- Co2 Hf2 Zn1 in P4/mbm: PBEsol DOS within ~0.2 eV of EF 0.982 states/eV per atom
- Hf3Mn2Pd in P4/mmm: PBEsol calculated Eg 0.00 eV